Simulation summary

We ran DFT (PBEsol) on SrRuAlO₆ (strontium ruthenium aluminum oxide) (P312, no. 149) (remark: doubtful: the moment doesn't fit the electron count, so bands are partly filled on this k-mesh) and found that its calculated largest Eg near the Fermi energy is 0.293 eV and its calculated HOMO-LUMO energy gap ΔEHL is 0.000 eV.
When a neutral aluminum-on-antimony antisite defect (Al_Sb) in GaAl₃As₃Sb (P3m1, no. 156) (periodic cell with 32 atoms) is calculated with r2SCAN meta-GGA, the mean outward relaxation of the nearest neighbours around the defect is -0.039 angstrom and the max. displacement of host atoms is 0.108 angstrom.
We ran HSE06 hybrid DFT on a neutral Sb vacancy (site 1 of 6) in InGaSb2 (Pm) (24-atom cell, from the pure elements) and found that its defect formation energy is 2.70 eV.
We ran r2SCAN meta-GGA on CdSn₂Te₃ (cadmium tin telluride) (I4/mmm, no. 139) and found that its cell length a is 4.449 angstrom and its c-axis lattice parameter is 18.71 angstrom.
When zinc replacing cadmium (Zn_Cd) in BaCdS₂ (barium cadmium sulfide) (Pnma, no. 62) (site fraction 1/8) is calculated with HSE06 hybrid DFT (remark: doubtful: this method may have relaxed the cell to another structure than the given one), the calculated largest Eg near the Fermi energy is 2.765 eV and the calculated HOMO-LUMO energy gap ΔEHL is 2.765 eV.
We ran SG4 on intermetallic MoCu₅ (P4/mmm, no. 123) (remark: doubtful) and found that its near-Fermi-level density of states (DOS, window half-width ≈ 0.4 eV) is 0.476 states/eV per atom.
When the Ga₂Al₂PSb₃ (010) surface (Cm, no. 8) (4.2 Å slab) is calculated with HSE06 hybrid DFT, the ⟨dNN⟩ is 2.460 angstrom, the film thickness t from the outermost nuclear positions is 2.983 angstrom and the shortest interatomic distance is 2.292 angstrom.
When Sn₄Hg₂Se₃Te₃ (Pm, no. 6) is calculated with HSE06 hybrid DFT, the median of the energy distribution of optical transitions is 2.744 eV.
We ran r2SCAN meta-GGA on the (112̄0) surface plane of LaFe₂Si (lanthanum iron silicide) (R3̄m, no. 166) (6.1 Å slab) and found that its near-Fermi-level density of states (DOS, window half-width ≈ 0.2 eV) is 0.873 states/eV per atom, its spin polarisation near the Fermi level is -32.55 % and its largest local spin magnetic moment μ_spin is 2.704 μB.
When gold replacing zinc (Au_Zn) in intermetallic Ca₂Zn₃Al (P6₃/mmc, no. 194) (site fraction 1/18) is calculated with rev-vdW-DF2 (remark: doubtful: it includes the strain energy of another functional's geometry), the substitutional energy is -1.01 eV.
When TaNbMnB4 (Imm2) is calculated with r2SCAN meta-GGA, the calculated energy gap is 0.00 eV.
We ran HSE03 on the tetragonal WO₃ (101) surface (P4/ncc, no. 130) (6.6 Å slab) and found that its calculated minimum direct band gap is 3.418 eV. In experiments on bulk WO3 (P21/c), the smallest direct gap is 3.5 eV (direct optical gap, photoelectrochemical).
When In3Ga2AlAs6 (P1) is calculated with HSE06 hybrid DFT, the calculated largest Eg near the Fermi energy is 0.902 eV and the calculated HOMO-LUMO energy gap ΔEHL is 0.902 eV.
We ran DFT-LDA on the (110) surface of Zr2TaFe (P4mm) (10.9 Å film) (remark: doubtful: it includes the strain energy of another functional's geometry) and found that its surface energy is 2.20 J/m^2.
We ran DFT (PBEsol) on a neutral vacancy on the arsenic sublattice (V_As) (site 1 of 4) in Zr₃TiAs₄ (zirconium titanium arsenide) (P3m1, no. 156) (periodic cell with 32 atoms) and found that its near-Fermi-level density of states (DOS, window half-width ≈ 0.4 eV) is 0.460 states/eV per atom.
When a neutral Ag-on-Pd antisite in PdAg3 (Pmmn) (32-atom cell) is calculated with HSE06 hybrid DFT, the near-Fermi-level density of states (DOS, window half-width ≈ 0.4 eV) is 0.222 states/eV per atom.
We ran r2SCAN meta-GGA on tellurium replacing germanium (Te_Ge) in MgAgAs-type TiPtGe (25% Te substitution) and found that its calculated HOMO-LUMO energy gap ΔEHL is 0.000 eV.
When intermetallic TiNbRu₂ (P4/mmm, no. 123) is calculated with HISS, the near-Fermi-level density of states (DOS, window half-width ≈ 0.4 eV) is 0.479 states/eV per atom.
We ran DFT (PBEsol) on the intermetallic CrCo₅ (010) surface (Cm, no. 8) (7.4 Å slab) (remark: doubtful: the cells may be in different spin or electronic states, so their differences needn't come from the stated change) and found that its magnetic moment per atom is 0.89 μ_B/atom.
We ran DFT-LDA on Cd substituting for In (site 1 of 5) in In5Ga3Te2Se6 (P1) (1 in 10) (remark: doubtful: it includes the strain energy of another functional's geometry) and found that its substitutional energy is 0.72 eV.
When Mg₅BeNiO₈ (magnesium beryllium nickel oxide) (Immm, no. 71) is calculated with HSE06 hybrid DFT (remark: doubtful: the cell and its end members may not have kept one structure), the energy relative to the composition-weighted average of Mg₆NiO₈ and Be₆NiO₈ in their Fm3̄m forms is 48.65 meV/atom.
When fluorine replacing oxygen (F_O) (site 3 of 4) in mullite-type Bi₂Fe₄O₉ (site fraction 1/18) is calculated with r2SCAN meta-GGA (remark: not the ground state), the substitutional energy is -1.05 eV.
When a sheet of beta-As2Te3 (R-3m) (1 layer) is calculated with rVV10, the hole eff. mass (directional harmonic avg.) is 0.263 m0.
We ran vdW-DF on a neutral vacancy on the titanium sublattice (V_Ti) in intermetallic Zr₅TiZn₄ (P4/mmm, no. 123) (periodic cell with 40 atoms) and found that its near-Fermi-level density of states (DOS, window half-width ≈ 0.4 eV) is 0.876 states/eV per atom.
When mercury replacing indium (Hg_In) in intermetallic Cu₃In (P6₃/mmc, no. 194) (site fraction 1/6) is calculated with r2SCAN meta-GGA, the cell length a is 5.453 angstrom, the c-axis lattice parameter is 4.312 angstrom, the average bond length at the dopant site (12 nearest neighbors) is 2.738 angstrom and the atomic volume change ΔΩ/Ω0 is 0.129 %.
We ran r2SCAN meta-GGA on an isolated sheet of VSe₂H (R3m, no. 160) (5-layer slab) (remark: doubtful) and found that its EA is 4.48 eV.
When zinc replacing aluminum (Zn_Al) (8-fold site) in intermetallic Sc₃Co₂Al₄ (P6̄, no. 174) (site fraction 1/12) is calculated with DFT (PBEsol), the near-Fermi-level density of states (DOS, window half-width ≈ 0.4 eV) is 0.642 states/eV per atom, the spin polarisation near the Fermi level is -5.56 %, the total magnetic moment per cell is 1.451 μB and the largest local spin magnetic moment μ_spin is 0.494 μB.
We ran PBEsol+DMFT on KMnF₄ (potassium manganese fluoride) (P2₁/c, no. 14) and found that its max. long-lived d moment (PM state) is 3.926 μB and its largest instantaneous d-electron local moment is 3.977 μB.
When intermetallic Mg₃La₂Pd₂ (C2/m, no. 12) is calculated with DFT (PBEsol), the average volume per atom is 23.1 Å^3/atom.
We ran HSE06 hybrid DFT on a slab model of the (110) surface of intermetallic La₃Zn₂Al (t ≈ 13 Å, outermost Al atoms replaced with Ga) and found that its near-Fermi-level density of states (DOS, window half-width ≈ 0.2 eV) is 0.610 states/eV per atom.
We ran PET-MAD-S 1.6 (machine-learned potential) on the (001) surface of Sr4Zn (I4/m) (8.0 Å film) and found that its surface energy is 0.50 J/m^2.
We ran mBEEF on Hf₂SnS₅Te (P3m1, no. 156) and found that its near-Fermi-level density of states (DOS, window half-width ≈ 0.4 eV) is 0.136 states/eV per atom.